According to r²SCAN+U+rVV10, Fe2NaI8 (#12) has a largest spin moment within a sphere of 3.80 μB.
At the DFT (r2SCAN) level, BiYbBa2O6 (#148) shows a largest spin moment within a sphere of 0.93 μB.
According to r²SCAN+U, MgNiSi2O6 (C2/c) has a largest spin moment within a sphere of 1.72 μB.
According to r²SCAN+U, Mo3Fe2Li2O12 (#60) has a largest spin moment within a sphere of 3.42 μB, a mean spin splitting in the top 1 eV of filled states of 0.000 eV, a mean spin splitting in the bottom 1 eV of empty states of 0.008 eV and a best other order less best altermagnet of 0.1 meV per magnetic atom.